Computed values

cuprite-type Ag<sub>2</sub>O(111) surface, 10.9 Å film / PBE+D4 / calculated VBM–CBM gap 0.37 eV [experiment: bulk Ag2O (Pn-3m): band gap 1.4 eV (direct, approximate)]
MoHfO<sub>5</sub>(100) surface (space group #31), 3.8 Å film / DFT (PBEsol) / VBM depth below vacuum 6.79 eV
Si<sub>3</sub>CO<sub>8</sub> (space group #5), neutral O vacancy (V<sub>O</sub>) (site 1 of 4), 24-atom cell / PBE0@PBE / calculated largest gap near E<sub>F</sub> 7.995 eV / calculated highest occupied to lowest unoccupied eigenvalue gap 7.995 eV
HgSbSeS2, sheet / GLLB-SC / CBM effective mass 0.40 m₀
GeHfSn<sub>2</sub>O<sub>8</sub> (space group #115) / revTPSS (remark: doubtful: it includes the strain energy of another functional's geometry) / formation enthalpy -1.80 eV atom⁻¹
Zn4S2SeTe (space group Cm), (010) surface, 4.0 Å film / DFT (PBE) / electron affinity χ 3.26 eV
ZrHf<sub>3</sub>N<sub>4</sub> (space group #123) / DFT-LDA / average DOS within approximately ±0.4 eV of the Fermi level 0.313 states/eV per atom
α-quartz GeO2 (space group P3121), (0001) surface, 11.6 Å film / HSEsol / calculated VBM–CBM gap 5.11 eV [experiment: bulk GeO2 (hexagonal, quartz type, P3121): band gap 6.6 eV]
TaSiAs (space group #129), substitutional Mn on the Ta site (Mn<sub>Ta</sub>), 1 in 8 / r2SCAN meta-GGA / lattice parameter a 3.500 angstrom / lattice parameter c 7.847 angstrom / avg. dopant–NN distance (9 neighbors) 2.665 angstrom / volume change per atom -0.517 %
AlZr<sub>2</sub>N<sub>3</sub> (space group #139) / r2SCAN meta-GGA / average DOS within approximately ±0.2 eV of the Fermi level 0.187 states/eV per atom
WMo<sub>7</sub> (space group #229), neutral Mo-on-W antisite defect (Mo<sub>W</sub>), 32-atom cell, Mo-rich / rSCAN (remark: doubtful: it includes the strain energy of another functional's geometry) / E<sub>f</sub> 0.06 eV
WC-type NbN / optB88-vdW / average DOS within approximately ±0.4 eV of the Fermi level 0.132 states/eV per atom
GaNO<sub>4</sub> (space group #82), substitutional Cd on the Ga site (Cd<sub>Ga</sub>), 1 in 4 / HSE06@PBE / calculated largest gap near E<sub>F</sub> 5.062 eV / calculated highest occupied to lowest unoccupied eigenvalue gap 0.454 eV / total magnetic moment per cell 1 μ_B / highest spin moment of any atom 0.083 μ_B
HfTa2Ge4Si2 (space group P2) / DFT (PBE) (remark: doubtful: it includes the strain energy of another functional's geometry) / formation enthalpy -0.34 eV atom⁻¹
HfO2 (space group Pca21), Nb substituting for Hf, 12.5% Nb / DFT (PBEsol) / calculated largest gap near E<sub>F</sub> 3.186 eV / calculated highest occupied to lowest unoccupied eigenvalue gap 0.000 eV [experiment: undoped HfO2 (phase not stated): band gap 5.9 eV]
3R-MoS<sub>2</sub>, 2D sheet, 1 layer / MACE-MPA-0+D3(BJ) (machine-learned potential) / formation enthalpy -0.89 eV atom⁻¹
AlGaN<sub>2</sub>(110) surface (space group #123), 16.6 Å film / HSE06@PBE / calculated VBM–CBM gap 2.00 eV
AuHf<sub>2</sub>, (110)-oriented film, about 9 Å thick / r2SCAN meta-GGA / average DOS within approximately ±0.2 eV of the Fermi level 1.211 states/eV per atom
Mn<sub>2</sub>BaP<sub>2</sub>(101) surface (space group #139), 10.8 Å film / vdW-DF-C09 / average DOS within approximately ±0.2 eV of the Fermi level 0.700 states/eV per atom / spin polarization ratio near the Fermi energy -42.10 % / highest spin moment of any atom 2.862 μ_B
AgCoAl (space group I4mm), (110) surface, 10.2 Å film / r2SCAN meta-GGA / average DOS within approximately ±0.2 eV of the Fermi level 0.586 states/eV per atom
Li<sub>4</sub>Cl<sub>3</sub>Br(010) surface (space group #12), 9.1 Å film / DFT (PBE) (remark: doubtful: it includes the strain energy of another functional's geometry) / surface energy per unit area 0.33 J/m2
Ag (space group Fm-3m), neutral C interstitial, 27-atom cell, from the pure elements / DFT-LDA (remark: doubtful: it includes the strain energy of another functional's geometry) / E<sub>f</sub> 3.62 eV
WNbS<sub>4</sub> (space group #187), neutral Nb vacancy (V<sub>Nb</sub>), 24-atom cell, from the pure elements / r2SCAN meta-GGA (remark: doubtful: it includes the strain energy of another functional's geometry) / E<sub>f</sub> 5.65 eV
NbGe<sub>2</sub> (space group #153), neutral Ge-on-Nb antisite defect (Ge<sub>Nb</sub>), 27-atom cell / DFT (PBE) / average outward displacement of the defect's nearest neighbors 0.057 angstrom / largest displacement magnitude among host-lattice atoms 0.211 angstrom